## sodium nickel oxide in Pmmn, (100)-oriented surface, 8.4 Å thick layer
DFT-HSE06 results
remark: doubtful
calculated Eg: 1.3 eV

## SrRhNiSb₂ in P4/nmm
HLE17 results
calculated Eg: 0.0 eV

## hexalithium uranate in R3̄m, (101̄1)-oriented surface, 15.5 Å thick layer
r2SCAN+D4 results
calculated Eg: 2.4 eV

## cobalt phosphoselenide in P2₁/c, (100)-oriented surface, 16.6 Å thick layer
DFT-PBEsol results
calculated Eg: 0.2 eV

## Ga₄PSb₃ in P4̄3m
rSCAN results
remark: doubtful: the cell isn't fully relaxed
calculated Eg: 0.2 eV

## Rb5AuO2Te in P4/mmm
DFT-r2SCAN results
calculated Eg: 1.4 eV

## La2Ni2Zn in C2/m
HSE12 results
calculated Eg: 0.0 eV

## IrNiSn₄ in P4/mmm, (101)-oriented surface, 3.6 Å thick layer
DFT-HSE06 results
calculated Eg: 0.0 eV